Computed values

compound; case; theory; remark; arithmetic mean of the unsigned ⁶⁷Zn quadrupole couplings C_Q (eQV_zz/h) at 4 such zinc sites [MHz]; minimum magnitude of the ⁶⁷Zn quadrupolar coupling constant C_Q over 4 sites where that atom is Zn [MHz]; ⁶⁷Zn C_Q magnitude (max of 4 Zn sites) [MHz]; 1σ variation over 4 Zn sites in the unsigned ⁶⁷Zn NMR quadrupolar coupling C_Q [MHz]
amorphous InGaZnO4 (cooled at 3 K/ps); nearest metal to an H on metal at an O vacancy holding two H (charge 0); LAK on r2SCAN geometries; "such values missed their lab check; a learned potential made the glass"; 24.0; 14.1; 40.8; 11.6